First-principles data

aluminum gallium phosphide (AlGa3P4) (space group P3m1), +1.8% [0001]/[1-100] shear strain by PET-MAD-S 1.6+D3(BJ) (machine-learned potential) → lowest optical phonon frequency at Γ (imaginary shown as negative) 66.17 cm⁻¹
BiSb3O6 (space group Pc) by HSE06 (remark: doubtful: it includes the strain energy of another functional's geometry) → enthalpy of mixing ΔH_mix from the Pccn end members Bi2O3 and Sb2O3 -6.343 meV atom⁻¹
Pb2SiO4 (space group I4/mmm) by mBJ → electron effective mass m* 0.37 m0
KMgPCl6 (space group P312), (10-10) in-plane biaxial strain of +2.4% by GGA-PBEsol → mean atomic volume 27.7 Å^3/atom
intermetallic Zr2Cd3 (space group P4/nmm), lattice fixed to that of Zr2Au3 by HSE12s → calculated band gap 0.00 eV
anti-ReO3-type Na3N by LDA → enthalpy of formation 0.13 eV/atom
NiAs-type AlAs (space group P63/mmc), (0001) in-plane biaxial strain of +2.4% by GFN1-xTB (tight binding) (remark: doubtful: it relaxed to a cell whose proportions differ from the given one's by over 8%) → strain-induced change in total energy 8.742 meV atom⁻¹, average in-plane stress (tensile positive) 3.460 GPa
Cd3Zn3S2Se4 (space group P3m1), ε_[1-100] = +1.6%, uniaxial by GGA-PBEsol → lowest optical phonon frequency at Γ (imaginary shown as negative) 24.46 cm⁻¹